DFT results

With r2SCAN+rVV10, we obtain for the reaction Ru(tmm)(CO)3 → Ru(tmm)(CO)2* + CO* (Ru(tmm)(CO)3 = tricarbonyl(trimethylenemethane)ruthenium) at a full inhibitor layer of methanesulfonic acid (bound by MeSO3H → CH3SO3* + ½ H2; 5.6 per nm²), less one molecule per cell, on clean TiN(100) (1.78 nm² surface unit cell) (remark: its electronic state is in doubt) a TS bond length of the reacting Ru–C pair of 3.07 Å and a TS bond length of the reacting C–Ti pair of 3.48 Å.